DFT results

compound	symmetry	case	theory	remark	result
NiCuGaAl	F-43m, cubic	-	DFT-r2SCAN	-	electronic density of states near the Fermi level (within about 0.2 eV) 0.218 states/eV per atom; average electron speed at the Fermi level 11.01 10⁵ m/s
NiAu2Sn4	R-3m, rhombohedral	on the lattice of PdAu2Sn4	optPBE-vdW	-	electronic density of states near the Fermi level (within about 0.2 eV) 0.474 states/eV per atom
B2 NiMn	Pm-3m	-	WC	-	electronic density of states near the Fermi level (within about 0.2 eV) 0.780 states/eV per atom; average electron speed at the Fermi level 3.451 10⁵ m/s; near-EF spin polarization -64.10 %; largest on-site spin moment 3.393 μ_B
Co5Ni2	C2/m, monoclinic	-	DFT-r2SCAN	-	electronic density of states near the Fermi level (within about 0.2 eV) 0.815 states/eV per atom; near-EF spin polarization -66.16 %; largest on-site spin moment 1.883 μ_B
Ti2VSi3	Amm2	-	LDA (VWN)	-	electronic density of states near the Fermi level (within about 0.2 eV) 0.671 states/eV per atom
Zr2SiC	P63/mmc, hexagonal	+0.5% biaxial strain in the (0001) plane	AM05	-	electronic density of states near the Fermi level (within about 0.2 eV) 0.366 states/eV per atom
SrPtGe3	I4mm, tetragonal	-3% biaxial strain in the (001) plane	DFT-PBEsol	-	electronic density of states near the Fermi level (within about 0.2 eV) 0.284 states/eV per atom; ΔE vs. the undeformed cell 13.96 meV/atom; ⟨σ∥⟩ (tension positive) -3.949 GPa
Ca2MgRhO6	R-3, rhombohedral	on the lattice of Sr2MgRhO6	v2-sregTM	-	electronic density of states near the Fermi level (within about 0.2 eV) 0.208 states/eV per atom; near-EF spin polarization 8.66 %; largest on-site spin moment 1.387 μ_B
PdAu3Sn6	P3m1, trigonal	-	r2SCAN+rVV10	doubtful: the average over energy may be far from the value at the Fermi level itself, and can even change the other way	electronic density of states near the Fermi level (within about 0.2 eV) 0.390 states/eV per atom
Rh4CuAl3	R-3m	+1% uniaxial strain along [1-100]	optB88-vdW	-	electronic density of states near the Fermi level (within about 0.2 eV) 0.361 states/eV per atom
NbMnC	P-62m	-	TM	-	electronic density of states near the Fermi level (within about 0.2 eV) 0.570 states/eV per atom
Hf2Zn3Al3	Pmmm, orthorhombic	-	AM05	-	electronic density of states near the Fermi level (within about 0.2 eV) 0.272 states/eV per atom
palladium difluoride	Fm-3m, cubic	-	rSCAN	-	electronic density of states near the Fermi level (within about 0.2 eV) 1.863 states/eV per atom; average electron speed at the Fermi level 1.666 10⁵ m/s; total energy with respect to the rutile-type structure 240.0 meV/atom
K2UBr6	Fm-3m, cubic	-	DFT-PBEsol	doubtful	electronic density of states near the Fermi level (within about 0.2 eV) 1.112 states/eV per atom; near-EF spin polarization 100 %
NbSnSSe3	Cm, monoclinic	-	rev-vdW-DF2	-	electronic density of states near the Fermi level (within about 0.2 eV) 0.402 states/eV per atom
B2 YPd	-	-	WC	-	electronic density of states near the Fermi level (within about 0.2 eV) 0.604 states/eV per atom; average electron speed at the Fermi level 7.232 10⁵ m/s